First-principles data

[r2SCAN] Ga9Hf2Mg (space group P4/mmm): ε2^inter(3 eV) = 17, ε2^inter(5 eV) = 7.9
[r2SCAN] CaNiIn5 (space group P4/mmm): ε2^inter(3 eV) = 11, ε2^inter(5 eV) = 4.6
[r2SCAN] SiY2 (space group P-62m): ε2^inter(3 eV) = 11, ε2^inter(5 eV) = 7.1
[r2SCAN] LiPt6W (space group P4/mmm): ε2^inter(0.5 eV) = 48, ε2^inter(0.75 eV) = 48, ε2^inter(1 eV) = 55, ε2^inter(1.25 eV) = 56, ε2^inter(1.5 eV) = 45, ε2^inter(2 eV) = 39
[r2SCAN] CHfSeZr (space group P6_3mc): ε2^inter(3 eV) = 7.7, ε2^inter(5 eV) = 10
[r2SCAN+rVV10] Ca6LaTe8 (space group Fm-3m): ε2^inter(0.5 eV) = 14, ε2^inter(0.75 eV) = 3.6, ε2^inter(1 eV) = 2.7, ε2^inter(1.25 eV) = 0.87, ε2^inter(1.5 eV) = 0.15, ε2^inter(2 eV) = 0.03
[r2SCAN] Ni3Cu (space group C2/m): ε2^inter(0.5 eV) = 78, ε2^inter(0.75 eV) = 55, ε2^inter(1 eV) = 36, ε2^inter(1.25 eV) = 31, ε2^inter(1.5 eV) = 24, ε2^inter(2 eV) = 17
[r2SCAN] Zr6AlC4 (space group Cmcm): ε2^inter(3 eV) = 13, ε2^inter(5 eV) = 8.8
[r2SCAN+rVV10] AuSSe2Sn4 (space group P2/m): ε2^inter(3 eV) = 15, ε2^inter(5 eV) = 5.4
[r2SCAN] Ga2MgSr3 (space group P4/mmm): ε2^inter(0.5 eV) = 47, ε2^inter(0.75 eV) = 51, ε2^inter(1 eV) = 30, ε2^inter(1.25 eV) = 17, ε2^inter(1.5 eV) = 15, ε2^inter(2 eV) = 11
[r2SCAN+rVV10] CaLaSr2Te4 (space group P2/m): ε2^inter(0.5 eV) = 0.13, ε2^inter(0.75 eV) = 0.89, ε2^inter(1 eV) = 0.96, ε2^inter(1.25 eV) = 1.2, ε2^inter(1.5 eV) = 1.0, ε2^inter(2 eV) = 0.45
[r2SCAN] Al7Ba2Mg (space group P-4m2): ε2^inter(3 eV) = 17, ε2^inter(5 eV) = 3.9
[r2SCAN] Ni4Sn2Y3 (space group C2/m): ε2^inter(3 eV) = 9.5, ε2^inter(5 eV) = 7.7
[r2SCAN] YScAu4 (space group P4/mmm): ε2^inter(3 eV) = 10, ε2^inter(5 eV) = 9.5
[r2SCAN] Ca6Sb2ON (space group Fm-3m): ε2^inter(3 eV) = 5.8, ε2^inter(5 eV) = 7.9
[r2SCAN] Ir9Ta2Ti (space group P4/mmm): ε2^inter(3 eV) = 38, ε2^inter(5 eV) = 13
[r2SCAN] CrGa2Ru3 (space group P4/mmm): ε2^inter(0.5 eV) = 59, ε2^inter(0.75 eV) = 32, ε2^inter(1 eV) = 28, ε2^inter(1.25 eV) = 26, ε2^inter(1.5 eV) = 30, ε2^inter(2 eV) = 26
[r2SCAN] Au3Ir2Zr3 (space group P-62m): ε2^inter(0.5 eV) = 78, ε2^inter(0.75 eV) = 59, ε2^inter(1 eV) = 39, ε2^inter(1.25 eV) = 37, ε2^inter(1.5 eV) = 25, ε2^inter(2 eV) = 16
[r2SCAN] Ni9Ti2Zn (space group P4/mmm): ε2^inter(0.5 eV) = 38, ε2^inter(0.75 eV) = 30, ε2^inter(1 eV) = 36, ε2^inter(1.25 eV) = 57, ε2^inter(1.5 eV) = 60, ε2^inter(2 eV) = 40
[r2SCAN] Ca12MgZn6 (space group Im-3): ε2^inter(0.5 eV) = 87, ε2^inter(0.75 eV) = 45, ε2^inter(1 eV) = 31, ε2^inter(1.25 eV) = 22, ε2^inter(1.5 eV) = 15, ε2^inter(2 eV) = 5.6
[r2SCAN] Cu6Zn5 (space group Immm): ε2^inter(0.5 eV) = 72, ε2^inter(0.75 eV) = 44, ε2^inter(1 eV) = 31, ε2^inter(1.25 eV) = 29, ε2^inter(1.5 eV) = 19, ε2^inter(2 eV) = 8.3
[r2SCAN] Pt2YZr (space group P2_1/m): ε2^inter(3 eV) = 15, ε2^inter(5 eV) = 9.6
[r2SCAN] NdMgPt (space group P-62m): ε2^inter(3 eV) = 7.1, ε2^inter(5 eV) = 7.0
[r2SCAN] InMgSr2 (space group Fm-3m): ε2^inter(0.5 eV) = 51, ε2^inter(0.75 eV) = 30, ε2^inter(1 eV) = 16, ε2^inter(1.25 eV) = 14, ε2^inter(1.5 eV) = 16, ε2^inter(2 eV) = 17
[r2SCAN] AlLaSc (space group P4/nmm): ε2^inter(0.5 eV) = 42, ε2^inter(0.75 eV) = 50, ε2^inter(1 eV) = 40, ε2^inter(1.25 eV) = 33, ε2^inter(1.5 eV) = 25, ε2^inter(2 eV) = 19
[r2SCAN] FeGa6La2 (space group Fm-3m): ε2^inter(0.5 eV) = 54, ε2^inter(0.75 eV) = 38, ε2^inter(1 eV) = 30, ε2^inter(1.25 eV) = 31, ε2^inter(1.5 eV) = 28, ε2^inter(2 eV) = 28
[r2SCAN] CuO2Ti4 (space group Cmcm): ε2^inter(3 eV) = 13, ε2^inter(5 eV) = 7.5
[r2SCAN+rVV10] La3PtTe2 (space group I4/mmm): ε2^inter(0.5 eV) = 27, ε2^inter(0.75 eV) = 16, ε2^inter(1 eV) = 9.2, ε2^inter(1.25 eV) = 4.5, ε2^inter(1.5 eV) = 3.8, ε2^inter(2 eV) = 3.5
[r2SCAN] BiMgPd5 (space group P4/mmm): ε2^inter(3 eV) = 11, ε2^inter(5 eV) = 4.9
[r2SCAN+rVV10] In2S3Sn2 (space group C2/c): ε2^inter(0.5 eV) = 4.1, ε2^inter(0.75 eV) = 5.5, ε2^inter(1 eV) = 8.7, ε2^inter(1.25 eV) = 11, ε2^inter(1.5 eV) = 16, ε2^inter(2 eV) = 18
[r2SCAN] Mg4Au3Ga (space group P4/mmm): ε2^inter(3 eV) = 4.2, ε2^inter(5 eV) = 2.5
[r2SCAN] Ga2Pd2Y (space group I4/mmm): ε2^inter(3 eV) = 7.3, ε2^inter(5 eV) = 7.6